Computed values

compound  system  functional  remark  result
Nb at the coincidence interface of Ru(0001) with Ta-terminated WC-type TaN(0001)  one solute atom per 1.01 nm², matched at 16:13 surface cells, rotated by 13.9°, TaN strained by 2.2% and 2.2%  RPBE  not checked against measurements; an idealized interface, with no sites tried inside the TaN  segregation energy from a substitutional site in bulk Ru (negative if bound) (most stable site) -0.20 eV
Sb segregated at the Σ7 (21-30)[0001] symmetric tilt grain boundary in hcp Ru  solute on the Ru site 2.7 Å away from the interface plane, boundary area of 0.61 nm² per solute atom  DFT (r2SCAN)  this method missed its lab check  segregation energy from a substitutional site in bulk Ru (negative if bound) -0.81 eV
Ni-segregated Ru(0001)/3C-SiC(111) coincidence interface, Si-terminated  one solute per 0.76 nm² of interface, lattice-matched at 4:3 surface cells with a 30° twist, mismatch strain of 1.4% and 1.4% taken up by SiC  RPBE  not checked against measurements; an idealized interface, with no sites tried inside the SiC  segregation energy from a substitutional site in bulk Ru (negative if bound) (most stable site) -0.52 eV